Simulation summary

PHF4 in Pnma / BSE on r²SCAN / linear dichroism in P K-edge XAS: 1.31 Mb / redshift of the first phosphorus K-edge peak from the conduction band onset by the Bethe-Salpeter equation: 6.6 eV